Computed values

When Tc on Al's site in alpha-Al2O3 (R-3c) (charge +2, spin 1, about C1 symmetry, nucleus: Al with 6 O at 1.84 to 1.96 Å, 3.32 Å from the atom with the most spin) is calculated with DD-PBE0 on HSE06 geometries (remark: the isotropic part lacks core polarization), the isotropic ²⁷Al hyperfine coupling a is 6.47 MHz and the axial ²⁷Al hyperfine coupling b (A∥ = a + 2b) is 1.05 MHz. We ran PBEsol on HSE06 geometries on Mg on Al's site next to Zr on Al's site in wurtzite AlN (P63mc) (charge +1, spin 1/2, about Cs symmetry, nucleus: Al with 4 N at 1.89 to 1.90 Å, 2.85 Å from the atom with the most spin) (remark: rough, as it's sensitive to the k-mesh; the isotropic part lacks core polarization) and found that its isotropic ²⁷Al hyperfine coupling a is 3.77 MHz and its axial ²⁷Al hyperfine coupling b (A∥ = a + 2b) is 0.33 MHz.